Formula, Space group, System, Functional, Remark, Result
H-terminated Si(100)-(2×1) (one H per dimer atom), -, "etch step (*Si)2(*SiH)SiF + HF(g) + H2O(g) → (*Si)2SiF2 + *SiH2 + H2O(g) (HF breaking the Si-Si dimer bond, with H2O as the proton's relay; biaxially strained by +2%), 1.23 nm² cell", RPBE//r2SCAN+rVV10, not checked against measurements, total adsorption energy of the two co-adsorbed reactants (negative for exothermic adsorption) -0.33 eV
a-GaZnO (Ga:Zn = 5:1), -, "Ga atom (with a share of the trapped electrons; neighbours O at 1.90, 1.91, 2.13 and 2.14 Å; nearest metal Ga at 2.38 Å; 4.44 Å from the defect) at interstitial H (charge -1; as a hydroxyl; nearest metals Ga at 2.3 Å, Ga at 2.4 Å, Ga at 2.6 Å, Ga at 2.7 Å and Zn at 3.1 Å)", r2SCAN ΔSCF, "not checked against measurements; a learned potential made the glass; metals trap two of the electrons; without the cell's charged background, about 0.2 eV higher per unit of positive charge", Ga 2p BE shift vs. mean Ga BE of the defect-free film -0.38 eV
wurtzite Al0.67Sc0.33N(0001) film sandwiched between Ru-terminated RuAl(001) electrodes under short-circuit conditions, -, "8 cation planes thick, ordered alloy with zigzag chains of the rarer cation, CsCl-type RuAl strained to fit the film, abrupt single-domain model, polarized from bottom to top, with one N moved from the film's outermost layer into the electrode at the bottom interface, one per 83 Å², neutral cell, planes counted from the interface that the polarization points away from", r2SCAN+rVV10, not checked against measurements; the electrode is strained by up to 5.5%, mean net Bader charge on the cations of cation layer 7 2.22 e; mean net Bader charge on the cations of cation layer 8 2.12 e
nitrogen incorporated in place of oxygen in an amorphous Ga-Zn-O network (Ga-to-Zn ratio of 2 to 1), -, -, HSE06, "a learned potential made the glass; not checked against measurements, and a related check on crystals missed", "width (standard deviation) of the distribution over sites of V_O filling energies (from half a molecule of N2, charge going from 0 to -1, EF = E_CBM) 0.53 eV; width (standard deviation) of the distribution over sites of V_O filling energies (from half a molecule of N2, charge going from +2 to -1, EF = E_CBM) 0.80 eV"
cobalt silicide CoSi2, "Fm-3m, No. 225", "fluorite-type structure, in shear on (111) along [11-2], other stresses relaxed", r2SCAN, past the first instability in r2SCAN, shortest Si–Si bond length at peak stress among bonds present in the unstrained crystal 2.31 Å; longest Si–Si bond length at peak stress (bonds as defined in the unstrained crystal) 3.35 Å; shortest Co–Si bond length at peak stress among bonds present in the unstrained crystal 2.3 Å; longest Co-Si distance at maximum stress among pairs that are neighbours in the undeformed lattice 2.59 Å
clean Mo(110), -, "C atom (bonded to 3 F, and to Mo of the surface) of intact adsorbed CF3, coverage 0.89 per nm²", r2SCAN ΔSCF on r2SCAN+rVV10 geometries, not checked against measurements, "shift in C 1s core ionisation energy (binding energy plus adsorbate-free surface work function) relative to carbon attached to 4 H in CH4 gas 3.55 eV; carbon 1s chemical shift (initial-state part, relative to carbon bonded to 4 H in CH4 vapour, after adding the work function of the surface without adsorbates) 7.00 eV; final-state (FS) term of the C 1s CLS (ref. C bound to 4 H in CH4 gas, adsorbate-free surface WF added) -3.45 eV"
Pb2ZrTiO6, R3m, "Nb on Pb's site, on the 3a site with 9 O neighbours at a mean 2.77 Å", HSE06, -, lowest stable charge state -1 e
bare α-Al2O3(1-102), -, "ordered monolayer of the amine C6H7N (R-NH2 → RNH2*, R = phenyl), 4.11 molecules per nm², 2 per cell", rev-vdW-DF2, this kind of calculation missed its lab check; such changes were mostly too negative, WF shift vs. uncoated substrate (flat-band vacuum-level step) -1.77 eV